Compound; System; Functional; Remark; IR intensity per cell with the field normal to the surface [km/mol]
α-cristobalite SiO2(101) with 4.9 single silanols per nm²; "band of the rock of CH3 bonded to Ga (the higher in wavenumber of 2 such; 2 modes per cell) at the reacting site after the step Hf-O-H* + GaMe3 → Hf-O-GaMe2* + CH4 (earlier: HfCl4 binds at O-H and loses Cl as HCl, then H2O replaces the grafted group's Cl with OH, releasing HCl (three times)), 1.6 nm² cell"; rev-vdW-DF2; "not checked against measurements; the product may have lower forms"; 29